Calculated properties

Compound & Space group & System & Theory & Remark & Result \\
\hline
Mg$_{4}$Ag$_{3}$Sn & R$\bar{3}$m & neutral antisite silver on the magnesium sublattice (next to 7 Ag, 6 Mg and 1 Sn), 32-atom cell & r²SCAN & - & average DOS within approximately ±0.4 eV of the Fermi level 0.259 states/eV per atom \\
SrCuRhSb2 & P4/nmm & (100) surface, 6.8 Å film & v2-sregTM & - & E$_{vac}$ − E$_{F}$ 3.9 eV \\
Mn$_{4}$Ru$_{8}$SbAs$_{3}$ & Pm$\bar{3}$m & - & GGA-PBEsol & - & average DOS within approximately ±0.4 eV of the Fermi level 0.607 states/eV per atom; spin polarisation of the electronic states near the Fermi level 76.18 %; max. atomic spin moment m$_{s}$ 3.393 Bohr magnetons; magnetocrystalline anisotropy energy (MAE, easy axis positive) 0.000 meV atom⁻¹; MAE per unit volume (positive for easy-axis anisotropy) 0.000 MJ/m³; atomic orbital magnetic moment (most magnetic element) 0.035 Bohr magnetons \\
AlB2-type TiB$_{2}$ & P6/mmm & selenium substituting for boron, 1 in 16 & HSE & - & average DOS within approximately ±0.4 eV of the Fermi level 0.231 states/eV per atom \\
NbNiGe & Pnma & - & HSE & - & average DOS within approximately ±0.4 eV of the Fermi level 0.397 states/eV per atom \\
Pt2PdNi4 & R3m & (11-20) surface, 4.0 Å film & r²SCAN & - & E$_{vac}$ − E$_{F}$ 4.6 eV \\
LaPdAuSn$_{2}$(100) slab & P4/nmm & 4.6 Å film & r²SCAN+SOC & doubtful: it includes the strain energy of another functional's geometry & specific surface energy 0.9 J m⁻² \\
TiMoGe$_{4}$ & C2/m & scandium substituting for titanium, 1 in 6 & MACE-MPA-0 (machine-learned potential) & - & ΔE$_{sub}$ -0.1 eV \\
Rb$_{2}$KOCl & Cmcm & - & PET-OMAD-S (machine-learned potential) & - & volume per atom 28 A^3/atom \\
MnCu$_{4}$S$_{5}$(100) slab & I$\bar{4}$ & 12.1 Å film & vdW-DF2 & - & net magnetic moment μ 0.1 μB/atom \\
Au$_{5}$Ag & P4/mmm & platinum substituting for silver, 1 in 4 & r²SCAN+rVV10 & - & average DOS within approximately ±0.4 eV of the Fermi level 0.283 states/eV per atom \\
Sr$_{2}$GeO$_{4}$ & Ama2 & lanthanum substituting for strontium (15-fold site), 1 in 8 & HSE & - & calculated largest spacing between adjacent energy levels near the Fermi level 2.889 eV; calculated energy gap between occupied and unoccupied states 1.257 eV; M$_{tot}$ per cell 1 Bohr magnetons; max. atomic spin moment m$_{s}$ 0.167 Bohr magnetons \\